Simulation summary

According to r2SCAN ΔSCF on r2SCAN+rVV10 geometries, a surface Mg atom (bonded to 5 O, and to S of the adsorbate; 0.1 Å above the adsorbate-free surface's top heavy atom) beside reacted H2S (split into SH (on Mg) and H (on O)) on clean MgO(100) (coverage 0.71 per nm²) (remark: its lab check passed, but had no case like this; its calibration, in a metal, may not carry over; other products may be lower) has a Mg 2p3/2 core-electron binding energy (CEBE) from the adsorbate-free substrate's vacuum level on a scale anchored to one measured line of 53.69 eV.